{"compound": "ordered Cd0.75Zn0.25Se", "space_group": "P-43m, #215", "method": "perturbation theory (r2SCAN)", "electronic permittivity, as AMSET was given it": 6.5}
{"compound": "SrBiO2Cl", "space_group": "Cmcm, #63", "method": "perturbation theory (r2SCAN)", "electronic permittivity, as AMSET was given it": 3.9}
{"compound": "chalcopyrite MgSnAs2", "space_group": "I-42d", "method": "perturbation theory (r2SCAN)", "electronic permittivity, as AMSET was given it": 9.7}
{"compound": "sulvanite-type Cu3VSe4", "method": "perturbation theory (r2SCAN)", "electronic permittivity, as AMSET was given it": 8.0}
{"compound": "GeTe", "space_group": "Pnma, #62", "method": "perturbation theory (r2SCAN)", "electronic permittivity, as AMSET was given it": 16.5}
{"compound": "rock-salt LiCl", "space_group": "Fm-3m, #225", "method": "perturbation theory (r2SCAN)", "electronic permittivity, as AMSET was given it": 2.8}
{"compound": "GeSi7O16", "space_group": "Immm", "method": "perturbation theory (r2SCAN)", "electronic permittivity, as AMSET was given it": 3.3}
{"compound": "BiSb3S6", "space_group": "P21/m, #11", "method": "perturbation theory (r2SCAN)", "electronic permittivity, as AMSET was given it": 11.6}